Simulation summary

- TlCO2H, (001) film, about 9 Å thick: HSE06 electron affinity 2.9 eV